Calculations on the reaction Ru(CH3)(CO)* → Ru(CH3)* + CO* on Ru(0001) with harmonic transition-state theory on RPBE//rev-vdW-DF2 yield a 200 °C forward rate constant, log10(k/s⁻¹) of 10.3, a 300 °C forward rate constant, log10(k/s⁻¹) of 10.8, a 400 °C forward rate constant, log10(k/s⁻¹) of 11.2 and a log10 of the backward rate constant in site⁻¹ s⁻¹ at 300 °C and unit coverages of 8.1.

Calculations on the gas-phase dissociative ionization e⁻ + Si(NMe2)3(OMe) → Si(NMe2)3⁺ + OCH3 + 2 e⁻ with ωB97M-V//ωB97X-D3(BJ) (remark: not checked against measurements) yield a 0 K thermochemical threshold energy of 10.01 eV.

With ωB97M-V//ωB97X-D3(BJ), we obtain for the gas-phase dissociative ionization e⁻ + PH2(NHMe) → PH2⁺ + NHMe + 2 e⁻ (remark: not checked against measurements) a 0 K thermochemical threshold energy of 12.77 eV.

Calculations on the Si vacancy at the Lomer edge dislocation in Si (space group Fd-3m) (Burgers vector 1/2⟨110⟩, line along ⟨110⟩, glide plane (001), core structure: 5/7 ring, one defect per 15.4 Å of line) with DFT-r2SCAN (remark: this method missed its lab check; the crystal between the cell's cores is strongly sheared) yield a defect–dislocation binding energy for q = 0, positive for attraction of 2.09 eV.

With HSE06 (relaxed in HSE06), we obtain for H interstitial in amorphous In-Zn-O (In:Zn = 1:1) (162-atom sample no. 4, Fermi level at the conduction band minimum, against ½H2) (remark: a learned potential made the glass; the activation energy is too high, to judge by measurements; corrected for the glass's own relaxation) a ΔEf(min) + ΔEm(long-range) for charge state +1 of -0.08 eV.

Calculations on N on C's site at the antiphase boundary on (110) in carborundum (SiC) (space group F-43m) (after sliding sideways from the ideal structure, charge +1) with HSE06 on r2SCAN geometries (remark: not checked against measurements; the reference site may not be converged) yield a ΔE_seg (site adjacent to the fault plane, nearest position, negative = segregation favored) of 0.736 eV and a ΔE_seg (most favorable site near the fault, negative = segregation favored) of -0.059 eV.

Calculations on the reaction Ti(N(CH3)2)2Cl2* + SiI3* → Ti(N(CH3)2)2Cl* + SiClI3* on Si-terminated C54-TiSi2(111) with harmonic transition-state theory on rev-vdW-DF2 (remark: this method missed its lab check on barriers; a lower path, on which other bonds change too, may exist; further bonds break past the saddle) yield a log10 of the forward rate constant in s⁻¹ at 200 °C, per site at unit coverages of -4.7, a log10 of the forward rate constant in s⁻¹ at 300 °C, per site at unit coverages of -1.6, a log10 of the forward rate constant in s⁻¹ at 400 °C, per site at unit coverages of 0.6 and a log10 of the backward rate constant in site⁻¹ s⁻¹ at 300 °C and unit coverages of 10.2.

Calculations on the ligand detachment step on RuAl(100) with Al termination (Ru(CH3C(CH2)CH3)Cl(CO)3* → RuCl(CO)3* + CH3C(CH2)CH3*) with rev-vdW-DF2 (remark: this method puts whole depositions too far uphill) yield a reaction energy at infinite separation of the adsorbed species of -0.69 eV.

With HSE06 on r2SCAN geometries, we obtain for an O atom (bonded to 3 Ga; 2.65 Å from the defect) at interstitial H (charge -1; as H on metal; nearest metals Ga at 1.5 Å, Ga at 2.2 Å, Ga at 2.8 Å, Ga at 3.1 Å and Ga at 3.7 Å) in amorphous indium-gallium oxide (1:2 In:Ga) (remark: such values missed their lab check; a learned potential made the glass; usually not the lowest form at this charge; includes a lasting rearrangement of the glass) a ¹⁷O quadrupolar coupling constant C_Q of 5.34 MHz.

With HSE06 on r2SCAN geometries (VASP), we obtain for Sn on Ge's site at the coherent twin boundary on (111) in germanium (Ge) (space group Fd-3m) (charge 0, relative to its site in the bulk) (remark: not checked against measurements) a site energy ΔE in a hexagonal (ABA) stacking environment, 1.2 Å from the central plane of the planar defect of -0.029 eV and an E_site at d = 2.1 Å from the fault center (cubic layer) of -0.012 eV.

Calculations on an O atom (bonded to 3 In; 3.00 Å from the defect) (the higher in coupling of 2 such) at interstitial H (charge -1; as H on metal; nearest metals In at 1.8 Å, Ga at 2.7 Å, In at 2.9 Å, Ga at 3.3 Å and Ga at 3.7 Å) in amorphous 2:2:1 indium-gallium-zinc oxide with LAK on r2SCAN geometries (remark: such values missed their lab check; a learned potential made the glass; usually not the lowest form at this charge; includes a lasting rearrangement of the glass) yield a ¹⁷O quadrupolar coupling constant C_Q of 5.34 MHz.

With HSE06 ΔSCF on r2SCAN geometries, we obtain for an In atom (with a share of the trapped electrons; neighbours O at 2.11, 2.12 and 2.18 Å; nearest metal In at 2.67 Å; 2.66 Å from the defect) at interstitial H (charge -1; as a hydroxyl; nearest metals Ga at 2.6 Å, In at 2.7 Å, In at 2.7 Å, In at 2.9 Å and Zn at 3.0 Å) in low-density non-crystalline InGaZnO4 (mass density 5.24 g/cm³) (remark: not checked against measurements; a learned potential made the glass; metals trap two of the electrons, and in HSE06 such forms are almost never as stable as charge +1; includes a lasting rearrangement of the glass; without the cell's charged background, about 0.2 eV higher per unit of positive charge) a ΔEB(In 3d) with respect to the pristine-film In average of -0.17 eV.

With r2SCAN+rVV10, we obtain for a surface Ir atom (bonded to 9 Ir, and to Cl of the adsorbate; level with the adsorbate-free surface's top heavy atom; one of 3 alike) beside adsorbed atomic Cl on clean Ir(111) (coverage 0.98 per nm²) a smallest bond length d(Ir–Ir) of 2.63 Å, a longest Ir–Ir bond length of 2.80 Å and an interatomic distance of the Ir-Cl bond (substrate to adsorbate) of 2.48 Å.

Calculations on e + Ga(NH2)3 → NH2 + Ga(NH2)2+ + 2e (dissociative ionization, gas phase) with ωB97M-V//ωB97X-D3(BJ) (remark: not checked against measurements) yield a 0 K thermochemical threshold energy of 10.40 eV.

With r2SCAN+rVV10, we obtain for P21/c Hf0.5Zr0.5O2 with 6.25% of the cations replaced by Ce (clamped to the polar phase's (111) plane at +2% biaxial strain, in its own lowest orientation, one quasi-random Hf15Zr15Ce2O64 cell) a cell volume normalised by the number of cation sites of 34.04 Å3 and a (σxx + σyy)/2 with z along the plane normal, tensile positive of -1.8 GPa.

Calculations on Sn migration by the vacancy mechanism in W (space group Im-3m) (path: the lowest for long-range travel, on W's site, paired with a vacancy of W) with DFT-r2SCAN (remark: the same calculation in PBEsol missed its lab check) yield an activation volume for migration (positive when the barrier increases with pressure) of 1.0 Å3, a dE_m/dε for in-plane biaxial strain, (110) plane (ε > 0 in tension, min. over orientations) of -90 meV/%, a highest slope of migration energy vs. tensile biaxial strain in the (110) plane among hop orientations of 68 meV/%, a min. dE_m/dε over orientations (uniaxial stress ∥ [100], tensile ε > 0) of -17 meV/% and a highest change in migration barrier per unit tensile strain over all orientations, uniaxial stress along [100] of 7 meV/%.